| crystal | space group | method | enthalpy of formation [eV atom⁻¹] |
|---|---|---|---|
| Ti3CuP2 | P-4m2 | DFT-r2SCAN | -0.93 |
| RbNaTe2 | P63/mmc | r2SCAN+rVV10 | -0.88 |